DFT results

r²SCAN predicts that Cu3Au3Ga2Al (P-62m) has a magnetization M of 0.00 μB per atom.